DFT results

According to r2SCAN+rVV10, ReKO4 (space group #88) has a density of 4.91 g/cm³, an energy above competing phases of -206 meV/atom and a cohesive energy of 5.45 eV/atom. Measurements on it find a density of 4.68 g/cm³ (tetragonal).

According to r2SCAN, on the structure from r2SCAN+rVV10, TiCu2Na2S4 (space group #132) has an electronic permittivity in r2SCAN of 5.46.

According to GGA-PBE, pyrite-type FeTe2 has a density of 8.35 g/cm³, an energy above competing phases of 46 meV/atom, a cohesive energy of 3.37 eV/atom and a states at Fermi level of 0.14 per eV per atom. Measurements on FeTe2 (Pnnm) find a density of 8.094 g/cm³ (300 K) and a cohesive energy of 3.02 eV per atom (atomization enthalpy at 298 K, from formation enthalpy).

According to r²SCAN, NbNBr (space group #166) has a volume of 18.1 Å³/atom.

At the r²SCAN level, BiLi3 (space group #160) shows an energy of formation of -0.61 eV/atom. As measured, BiLi3 (BiF3 type (D0_3), Fm-3m) has a formation enthalpy of -224 kJ/mol (298 K).

At the HSE06 level, SnCsF5 (space group #123) shows a calculated least direct gap of 7.11 eV.

According to r²SCAN, BeMgSiO4 (space group #82) has a net moment of 0.00 μB/atom.

According to r2SCAN+D3, SbF3 (space group #173) has a density of 4.35 g/cm³ and an energy above competing phases of 38 meV/atom. As measured, SbF3 (Ama2) has a density of 4.38 g/cm³.

At the HSE06 level, Mg3CdS4 (space group P63mc) shows an energy of formation of -1.38 eV/atom.

At the the RPA on formation and cohesion (on PBEsol's orbitals) level, Zr2Si (space group #140) shows a cohesive energy by the RPA of 6.25 eV per atom.

At the r²SCAN level, ZnMn2O3 (space group P-3m1) shows a calculated least direct gap of 1.17 eV.

According to r²SCAN, Pb4Pd3K2 (space group #166) has a calculated band gap of 0.00 eV.

At the GGA-PBE level, SnLi5 (space group #63) shows a volume of 17.8 Å³/atom.

According to GGA-PBE, CoEr2BaO5 (space group #71) has an energy of formation of -2.73 eV/atom.

According to GGA-PBE, Cu3Be7B2 (space group R3m) has a shear modulus of 113 GPa and a Young's modulus of 273 GPa.

At the GGA-PBE level, Si4B2O9F4 (space group #1) shows a calculated band gap of 6.38 eV.